First-principles data

When Ag (111)/Na₃Sb (0001) is calculated with r²SCAN+rVV10 (remark: this method failed a lab check: work of separation), the W_sep is 0.694 J m⁻².

When monolayer PtSe₂/Td-WTe₂ is calculated with r²SCAN+rVV10, the ideal work of separation (unrelaxed) is 0.257 J m⁻², the interfacial spacing is 3.41 Å, the work function Φ of the contact is 4.69 eV and the ΔE_vac on adding the sheet is 0.200 eV.

We ran r²SCAN+rVV10 with HSE06 band edges on Mo₃B₂ (100)/AlSb (100), fit 2 (remark: this method failed a lab check: a barrier's change between two metals on one substrate) and found that its ΦBn is 0.952 eV and its ΦBp is 0.602 eV.

When the GaAsSb (68.75% Sb)–InAlAs (12.5% In) heterointerface, (001) orientation, at the in-plane lattice constant of In₀.₂₅Ga₀.₇₅As is calculated with HSE06 + SOC, the conduction-band offset (In₀.₁₂₅Al₀.₈₇₅As minus GaAs₀.₃₁₂₅Sb₀.₆₈₇₅) is -0.0380 eV, the valence-band offset (GaAs₀.₃₁₂₅Sb₀.₆₈₇₅ minus In₀.₁₂₅Al₀.₈₇₅As) is 1.20 eV, the computed band gap of GaAs₀.₃₁₂₅Sb₀.₆₈₇₅ is 0.727 eV and the computed band gap of In₀.₁₂₅Al₀.₈₇₅As is 1.88 eV.

When the Si (100)/Zr₅Ge₃ interface is calculated with r2SCAN, the γ_int is 0.444 J m⁻².

We ran r²SCAN+rVV10 on R-3c LaAlO3(10-14) on P41212 MgAs4(103) and found that its W_sep is 0.956 J m⁻², its shortest nearest-neighbor distance across the interface is 1.82 Å and its interface dipole Δ is -1.04 eV.

We ran r²SCAN+rVV10 with HSE06 band edges on Fm-3m CaO(100) on I4/mcm Ba3SiO5(110) and found that its valence-band offset (CaO minus Ba₃SiO₅) is -0.323 eV and its conduction-band offset (CaO minus Ba₃SiO₅) is 0.0495 eV.

We ran r2SCAN on the (310) surface of Ta3W2SiB2 [I4cm] and found that its surface energy is 3.27 J m⁻².

When P42/mnm SnO2(110) on P42/mnm MnF2(110) is calculated with r²SCAN+rVV10, the W_sep is 2.02 J m⁻², the shortest nearest-neighbor distance across the interface is 2.03 Å and the interface dipole Δ is 0.515 eV.

We ran r2SCAN on orthorhombic PdInSn intermetallic [Fmmm, #69] and found that its modulus of elasticity in shear is 34 GPa and its Young modulus is 91 GPa.

We ran r2SCAN on Zr2TaNb2Al15 [I4/mmm] and found that its cell volume per atom is 16.4 A^3/atom.

When trigonal titanium mercury boride (Ti₃Hg₃B₄) [P-3m1, #164] is calculated with a learned potential, on a structure that the potential relaxed and DFT didn't, the V_MLIP (MLIP-relaxed geometry, not DFT-relaxed) is 12.87 A^3/atom, the energy of formation ΔEf from a machine-learned interatomic potential at the geometry optimized with that potential rather than DFT is -0.660 eV/atom and the ML-potential decomposition energy (negative if stable, structure relaxed by the potential and not by DFT) is 9 meV/atom.

We ran r²SCAN+rVV10 on K (100)/ZrSi₂ (010) and found that its shortest nearest-neighbor distance across the interface is 3.30 Å.

When a Ca₅P₃O₁₂F (11-20)/monoclinic HfO₂ (10-1) stack is calculated with r²SCAN+rVV10 with HSE06 band edges, the valence-band offset (Ca₅P₃O₁₂F minus HfO₂) is -0.895 eV and the conduction-band offset (Ca₅P₃O₁₂F minus HfO₂) is 0.984 eV.

When Ta (111)/rhombohedral Al₂O₃ (0001) is calculated with r²SCAN+rVV10, the shortest nearest-neighbor distance across the interface is 2.29 Å and the interface dipole Δ is 1.02 eV.

We ran r²SCAN+rVV10 on ZrTe₃ (001)/SrMg₂Sb₂ (0001) (remark: this method failed a lab check: work of separation) and found that its W_sep is 0.562 J m⁻².

When monoclinic MoO₂ (010)/GaS (0001) is calculated with r²SCAN+rVV10, the shortest nearest-neighbor distance across the interface is 3.06 Å and the interface dipole Δ is 0.274 eV.

When bcc W (110)/ScAl₃ (100), fit 2 is calculated with r²SCAN+rVV10, the W_sep is 4.10 J m⁻², the shortest nearest-neighbor distance across the interface is 2.55 Å and the contact potential Vc is 0.512 eV.

When β-Al0.5Ga1.5O3/β-Al1.5In0.25Ga0.25O3 on β-Al0.5Ga1.5O3(−201) is calculated with a dielectric-dependent hybrid + SOC, the conduction-band offset (β-Al₁.₅In₀.₂₅Ga₀.₂₅O₃ minus β-Al₀.₅Ga₁.₅O₃) is 0.672 eV, the computed band gap of β-Al₀.₅Ga₁.₅O₃ is 5.55 eV and the computed band gap of β-Al₁.₅In₀.₂₅Ga₀.₂₅O₃ is 6.34 eV.

When Si0.84375Ge0.15625/Si0.5625Ge0.4375 on Si0.75Ge0.25(110) is calculated with HSE06 + SOC, the conduction-band offset (Si₀.₅₆₂₅Ge₀.₄₃₇₅ minus Si₀.₈₄₃₇₅Ge₀.₁₅₆₂₅) is 0.119 eV, the valence-band offset (Si₀.₈₄₃₇₅Ge₀.₁₅₆₂₅ minus Si₀.₅₆₂₅Ge₀.₄₃₇₅) is -0.261 eV, the computed band gap of Si₀.₈₄₃₇₅Ge₀.₁₅₆₂₅ is 1.05 eV and the computed band gap of Si₀.₅₆₂₅Ge₀.₄₃₇₅ is 0.911 eV.

We ran HSE06 + SOC on the InP–MgSe heterointerface, (110) orientation, at the in-plane lattice constant of InP and found that its valence-band offset (InP minus MgSe) is 1.40 eV, its computed band gap of InP is 1.38 eV and its computed band gap of MgSe is 3.53 eV.

When monolayer PtS2 on Bi(0001) is calculated with r²SCAN+rVV10, the ideal work of separation (unrelaxed) is 0.324 J m⁻², the interfacial spacing is 2.97 Å, the work function Φ of the contact is 4.23 eV and the ΔE_vac on adding the sheet is 0.553 eV.

When YRe4P2 [P42/mnm] is calculated with r2SCAN (remark: with spin-orbit coupling), the energy relative to the most stable decomposition products is 49 meV/atom.

When Ba2SrWO6 [C2/m] is calculated with r2SCAN, the cell volume per atom is 15.8 A^3/atom.